DFT results

Ag1 Au4 Ga1 (Cmmm) by PET-MAD-S 1.6 (machine-learned potential) (remark: without LO-TO splitting) → highest-frequency Γ mode without LO–TO splitting 155 cm^-1
Fe1 Ir3 (Cmcm), +1% biaxial strain in the (001) plane by hybrid DFT (HSE06) → electronic density of states near the Fermi level (within about 0.4 eV) 0.504 states/eV per atom, max. atomic spin moment m$_{s}$ 3.583 μ_B
scandium triiodide (P6$_{3}$/m), started as P63/m by DSH → computed band gap 3.88 eV
graphite (carbon) (P6$_{3}$/mmc), +1.5% uniaxial strain along [1-100] by hybrid DFT (HSE06) → computed band gap 0.00 eV [measured: unstrained C (graphite, P63/mmc): band gap 0.0 eV (0 K)]
V3WC4 (P4/mmm) by DFT-LDA (remark: doubtful: it includes the strain energy of another functional's geometry) → formation energy per atom -0.35 eV per atom
ordered Cd$_{0.2}$Hg$_{0.8}$Te (I-4) by DFT-LDA → volume per atom 32.6 Å^3/atom
Ag1 Gd1 O2 (P6$_{3}$/mmc) by DFT (r2SCAN) → computed band gap 2.76 eV
Hg1 Li2 S2 Se2 Si1 (Fmm2) by PBEsol+D3 → computed lowest direct bandgap 1.683 eV
F2 O1 Sb2 Sr2 Ti2 (I4/mmm), +2% biaxial strain in the (001) plane, other dimensions held by DFT (r2SCAN) → electronic density of states near the Fermi level (within about 0.2 eV) 0.424 states/eV per atom, energy relative to the unstrained structure 9.697 meV atom⁻¹, average in-plane stress (σ$_{xx}$ + σ$_{yy}$)/2 (tensile > 0) 3.943 GPa
Au1 Co4 Ta1 (F-43m), no spin by DFT (PBEsol) → a-axis length 6.609 angstrom, ρ 14.12 g/cm3, ⟨d$_{NN}$⟩ 2.467 angstrom
ordered ZrS$_{1.5}$Se$_{0.25}$Te$_{0.25}$ (P3m1) by r2SCAN+rVV10 → ρ 4.375 g/cm3, ⟨d$_{NN}$⟩ 2.604 angstrom, a-axis length 3.723 angstrom, lattice parameter c 24.16 angstrom, Zr-site bond length averaged over the 6 nearest neighbours 2.625 angstrom
Hf4Pt4TlInSb2 (I-4) by DFT (PBEsol) → volume per atom 21.0 Å^3/atom